DFT results

## non-crystalline In–Ga–Zn oxide with [In]:[Ga]:[Zn] = 2:2:1, Zn atom (bonded to 4 O; 2.95 Å from the defect) at interstitial H (charge -1; as a hydroxyl; nearest metals Zn at 2.5 Å, Ga at 2.5 Å, In at 2.8 Å, Zn at 2.8 Å and In at 3.0 Å)
HSE06 on r2SCAN geometries results
remark: such values missed their lab check; a learned potential made the glass; metals trap two of the electrons, and in HSE06 such forms are almost never as stable as charge +1
⁶⁷Zn C_Q: 13.4 MHz

## Pca2₁ HfO$_2$ with 25% Ti on the cation sites, fully relaxed Hf$_{24}$Ti$_8$O$_{64}$ supercell, one special quasi-random structure
r2SCAN+rVV10 results
V/N$_{cation}$: 31.98 Å³
mean displacement of the anions along the polar axis from the cubic fluorite positions: 0.273 Å

## amorphous InGaZnO$_4$ (a-InGaZnO$_4$), O atom (of those within 4 Å) whose 1s level changes most at an O vacancy holding one H (charge -1; with two electrons trapped on metals)
r2SCAN results
remark: such values missed their lab check; a learned potential made the glass; some sites may ionize in a larger cell; some sites aren't minima in HSE06; some sites include a lasting rearrangement of the glass; most sites are probably less stable than at charge +1
mean abs(C_Q) of ¹⁷O bonded to 2 In and 1 Ga (8 sites): 4.36 MHz
size of the quadrupole coupling C_Q of ¹⁷O (mean over the 5 sites where it's bonded to 2 In, 1 Ga and 1 Zn): 2.90 MHz
size of the quadrupole coupling C_Q of ¹⁷O (mean over the 3 sites where it's bonded to 1 In, 1 Ga and 1 Zn): 4.71 MHz
mean abs(C_Q) of ¹⁷O bonded to 1 In and 3 Zn (5 sites): 3.04 MHz

## clean (010) facet of β-Ga$_2$O$_3$, reaction Ga* + Hacnac(g) → Ga(acnac)* + H* (on O) (acnac = 4-iminopent-2-en-2-olate) at a top Ga atom (originally bonded to 3 O), 1.37 nm² surface cell
rev-vdW-DF2//r2SCAN+rVV10 results
remark: not checked against measurements; the surface is metastable, as it has a lower form
reaction energy of ligand uptake: -2.83 eV

## alpha-quartz SiO2 (space group P3221), interstitial Cr
HSE06 results
nearest-neighbor Cr-O distance (charge state +3): 1.95 Å
nearest-neighbor Cr-O distance (charge state +2): 2.00 Å
nearest-neighbor Cr-O distance (charge state +1): 2.07 Å
nearest-neighbor Cr-O distance (charge state 0): 1.94 Å
nearest-neighbor Cr-O distance (charge state -1): 2.21 Å
nearest-neighbor Cr-O distance (charge state -2): 1.99 Å

## HexSH adsorbed on hydroxylated monoclinic HfO2(-111), with 2.3 terminal OH and 2.3 bridging OH per nm², molecularly adsorbed at 0.76 per nm²
r2SCAN+rVV10 results
remark: not checked against measurements
ΔE$_{ads}$ (negative means binding): -1.44 eV

## Ir(CH3C(O)CC(CH3)O)(acac)2 adsorbed on Ir(111) precovered with 23.6 B per nm², 1.61 nm² cell, acac: acetylacetonate
optB88-vdW//rev-vdW-DF2 results
remark: the same calculation in rev-vdW-DF2 missed its lab check on clean surfaces; the surface itself rearranges; the layer rearranges into a higher form than its reference, and a lower one may exist; the search may have missed a lower arrangement of the layer
reaction energy to form it from solid iridium and gaseous CH$_4$, H$_2$O and H$_2$: 12.38 eV
E$_{ads}$ − E$_{ads}$(clean surface), positive if weaker: -1.65 eV

## B2 LaTl, r2SCAN-optimized geometry
r2SCAN + SOC results
ρ₀λ product (constant mean free path approximation): 26.7 ×10⁻¹⁶ Ω m²

## Cl substitution for Si at the (114)[1-10] symmetric tilt GB in C11b-type MoSi$_2$, one impurity atom per 0.81 nm²
r2SCAN results
remark: not checked against measurements; the host has moments that may be an artifact; the fracture surfaces are metastable
Rice-Wang change in cleavage work per impurity atom (negative when embrittling), impurity at its minimum-energy site on either cleaved surface: -4.25 eV
ΔW$_{sep}$ per unit area with the solute on its preferred fracture surface, at the most stable site: -0.84 J/m²
surface segregation energy from a substitutional site in bulk MoSi$_2$, solute at its most stable site on either fracture surface (negative if bound): -6.32 eV

## bare copper(111), reaction [C4H4N]* + HfCp(NMe2)3 → NMe2* + [C4H4N]Hf(C5H5)(NMe2)2* (HfCp(NMe2)3 = (cyclopentadienyl)tris(dimethylamido)hafnium) at a full inhibitor layer of pyrrole (bound by pyrrole → C4H4N* + ½ H2; 4.0 per nm²), 1.48 nm² supercell
optB88-vdW//r2SCAN+rVV10 results
remark: not checked against measurements; from a constrained structure, not a true saddle
transition-state level, with the zero of energy at the separated reactants: 0.40 eV
E$_a$ from the adsorbed state: 1.54 eV

## reactant complex of the gas-phase abstraction Pt(CH3)3Cp + H → Pt(CH2)(CH3)2Cp + H2, 2S+1 = 2
PBE0-D3(BJ)//ωB97X-D3(BJ) results
remark: not checked against measurements
H$_{rel}$ (298 K, separated reactants as zero): -0.4 kJ mol⁻¹

## t-phase HfO$_2$ (P42/nmc) with 6.25% Y (cation-site basis) and 1.56% compensating O vacancies (O-site basis), epitaxially strained to the (111) plane of the polar phase at -3% biaxial strain, in its own lowest-energy orientation, single Hf$_{30}$Y$_2$O$_{63}$ SQS
LDA results
remark: not checked against measurements; the tetragonal cell is distorted, and is tetragonal only on average
minimum pseudocubic lattice parameter: 5.060 Å
intermediate edge length of the pseudocubic cell: 5.078 Å
longest pseudocubic lattice parameter: 5.190 Å

## amorphous In-Ga oxide (In:Ga = 1:5), Ga atom (neighbours O at 1.84, 1.85, 1.88 and 1.92 Å; nearest metal Ga at 2.94 Å; 2.39 Å from the defect) at an O vacancy (charge +2; the missing O was bonded to 1 In and 3 Ga; nearest metals In at 2.0 Å, Ga at 2.2 Å, Ga at 2.4 Å, Ga at 2.8 Å and Ga at 3.3 Å)
HSE06 on r2SCAN geometries results
remark: such values missed their lab check; a learned potential made the glass; includes a lasting rearrangement of the glass
⁷¹Ga quadrupole coupling C_Q (eQV_zz/h): 27.8 MHz
asymmetry parameter η of the electric field gradient tensor: 0.18

## clean (111) surface of rhodium, C atom (in C5H5; bonded to H and 2 C, and to Rh of the surface; one of 5 alike) of the adsorbed product of the step RuCp2 → Ru(C5H5)* + C5H5*, adsorbed at an areal density of 1.01/nm²
r2SCAN+rVV10 results
remark: the product may have lower forms
bonded C–H distance: 1.08 Å
d$_{min}$(C–C): 1.43 Å
d$_{max}$(C–C): 1.47 Å
C–Rh bond length to the surface: 2.17 Å
height z (z = 0 at the top heavy atom of the adsorbate-free surface): 2.2 Å

## gas-phase dissociative electron attachment e⁻ + SiMe2(OEt) → SiMe2⁻ + OEt
ωB97M-V//ωB97X-D3(BJ) results
remark: not checked against measurements; a structure keeps a stray imaginary mode
0 K thermochemical threshold energy: 3.25 eV

## SiMe4 adsorbed on bare AlN(10-10), molecularly adsorbed at 1.08 per nm²
rev-vdW-DF2//r2SCAN+rVV10 results
remark: not checked against measurements; at best metastable, as a reacted form is lower in r2SCAN+rVV10
ΔE$_{ads}$ (negative means binding): -0.82 eV

## 2×1 reconstruction of the clean Si(001) surface, reaction GeH4(g) → GeH3* + H* (dissociative adsorption) at neighbouring atoms of two dimers in one row (bare Si and bare Si), 2.36 nm² surface cell
transition-state theory on rev-vdW-DF2//r2SCAN+rVV10 results
remark: r2SCAN+rVV10 missed its lab check on barriers
log10 r (r in s⁻¹ per free site), from the gas phase at 1 Torr and 400 °C: 3.6
log10 r (r in s⁻¹ per free site), from the gas phase at 1 Torr and 600 °C: 3.5
log10 r (r in s⁻¹ per free site), from the gas phase at 1 Torr and 800 °C: 3.5
log10 r (r in s⁻¹ per free site), from the gas phase at 1 Torr and 1000 °C: 3.5
log10(k/s⁻¹) from the adsorbed state at 400 °C: 10.5
log10(k/s⁻¹) from the adsorbed state at 600 °C: 10.9

## the gas-phase dissociative ionization e⁻ + MoCpCl(CO)2 → MoCp(CO)2 + Cl⁺ + 2 e⁻
B2GP-PLYP-D3(BJ)//ωB97X-D3(BJ) results
remark: not checked against measurements; a ground state's spin is unsure
0 K thermochemical threshold energy: 16.88 eV

## gas-phase reaction SbBr3 + H2O → SbBr2(OH) + HBr
ωB97M(2)//PBE0-D3(BJ) results
remark: not checked against measurements
enthalpy change of the reaction at 298 K: 49.5 kJ mol⁻¹

## two-atom system of uncharged K and Sr in free space, lowest-energy electronic solution found, vs. two non-interacting atoms
scalar-relativistic PBE0 results
remark: not checked against measurements
interaction energy at a separation of 3.25 Å: 0.447 eV
interaction energy at a separation of 3.5 Å: 0.134 eV
interaction energy at a separation of 3.75 Å: -0.056 eV
interaction energy at a separation of 4 Å: -0.158 eV

## non-crystalline In–Ga–Zn oxide with [In]:[Ga]:[Zn] = 5:1:6, Zn atom (bonded to 4 O; 3.71 Å from the defect) at an O vacancy (charge +2; the missing O was bonded to 2 In and 2 Zn; nearest metals In at 2.5 Å, Zn at 2.6 Å, Zn at 2.6 Å, Zn at 2.6 Å and In at 2.7 Å)
r2SCAN results
remark: such values missed their lab check; a learned potential made the glass
⁶⁷Zn C_Q: 14.2 MHz
asymmetry parameter η of the electric field gradient tensor: 0.49

## ScRuSi (scandium ruthenium silicide) (space group No. 62), (101) single crystal, transport along [010], fully diffuse surface scattering (p = 0)
r2SCAN + a Boltzmann size-effect model results
remark: not checked against measurements; its bulk resistivity comes from a calculation that missed its lab check
line resistivity at 295 K (5 nm CD, aspect ratio 1): 58.1 micro-ohm cm
line resistivity at 295 K (10 nm CD, aspect ratio 1): 51.2 micro-ohm cm
line resistivity at 295 K (20 nm CD, aspect ratio 1): 48.0 micro-ohm cm

## Mo(110) surface with a 1/2 ML (2×1) oxygen overlayer in threefold sites, C atom (in C6H8Ru; bonded to 2 H and 2 C; one of 2 alike) of reacted (benzene)(1,3-cyclohexadiene)ruthenium (split into C6H8Ru (on Mo and O) and C6H6 (with no bond to the surface)), adsorbed at an areal density of 0.89/nm²
PBEsol ΔSCF on r2SCAN+rVV10 geometries results
remark: not checked against measurements; other products may be lower
core-level C 1s binding-energy shift (relative to C bonded to 2 H and 2 C in gaseous Ru(C6H6)(chd), after adding the adsorbate-free surface's work function): 0.12 eV

## unsupported (011) nanosheet comprising 8 cationic layers of m-ZrO$_2$ (P21/c), HF uptake: 1 per 38 Å² per face
one-shot HSE06 on r2SCAN+rVV10 orbitals and geometries results
remark: not checked against measurements; sensitive to the arrangement of H; the k-mesh can miss a band edge
average ionization potential of the two surfaces: 8.34 eV
average electron affinity (EA) of the top and bottom surfaces: 2.88 eV
calculated electronic band gap (counting any surface states): 5.5 eV